Simulation summary

Crystal	Case	Functional	Remark	O 1s XPS binding energy shift (initial-state approximation) referenced to the mean of all O sites in the defect-free film [eV]	Change in the atom's initial-state O 1s binding energy on introducing the defect [eV]
InGaZnO4 (amorphous)	O atom (bonded to 1 In and 3 Ga; 3.05 Å from the defect) at an O vacancy holding one H (charge -1; as H on metal; the missing O was bonded to 2 Ga and 1 Zn; nearest metals Zn at 1.6 Å, Ga at 1.8 Å, Ga at 1.9 Å, Zn at 3.2 Å and In at 3.3 Å)	r²SCAN	not checked against measurements; a learned potential made the glass; it may ionize in a larger cell; metals trap two of the electrons, and in HSE06 such forms are almost never as stable as charge +1; without the cell's charged background, about 0.2 eV higher per unit of positive charge; with the core hole its sign may differ	0.38	0.04